Calculated properties

We ran r2SCAN on Ir4Y5Ge10 in #127 and found that its smallest zone-centre mode Grüneisen parameter γ_i (ω > 50 cm⁻¹) is 0.08, its mode Grüneisen parameter of the highest-frequency zone-center phonon is 2.34, its pressure coefficient dν/dP of the highest optical mode at Γ is 4.93 cm⁻¹ per GPa, its highest zone-centre vibrational wavenumber excluding the longitudinal-optical (LO) shift is 266 cm-1, its pressure coefficient of the highest-frequency Raman mode is 4.93 cm⁻¹ per GPa and its bulk modulus from hydrostatic compression is 126 GPa.

When Rh4Tm5Ge10 in #127 is calculated with r2SCAN, the smallest zone-centre mode Grüneisen parameter γ_i (ω > 50 cm⁻¹) is 0.36, the mode Grüneisen parameter of the highest-frequency zone-center phonon is 1.66, the pressure coefficient dν/dP of the highest optical mode at Γ is 3.83 cm⁻¹ per GPa, the highest zone-centre vibrational wavenumber excluding the longitudinal-optical (LO) shift is 279 cm-1, the pressure coefficient of the highest-frequency Raman mode is 5.05 cm⁻¹ per GPa and the bulk modulus from hydrostatic compression is 121 GPa.